Formula	System	Theory	Result
gaseous LaEt3⁺	doublet, cation of: triethyllanthanum	ωB97X-D3(BJ)	shortest centre–ligand La–C bond distance 2.399 Å; longest center-to-ligand La–C distance 2.882 Å; minimum C-La-C angle 107 °; largest C–La–C bond angle 108 °
gaseous LaEt2(NH2)⁺	doublet, cation of: amidodiethyllanthanum	ωB97X-D3(BJ)	shortest centre–ligand La–C bond distance 2.401 Å; longest center-to-ligand La–C distance 2.877 Å; internuclear separation R(La–N) 2.219 Å; θ(C–La–C) 109 °; minimum C-La-N angle 106 °; max. bond angle C-La-N 111 °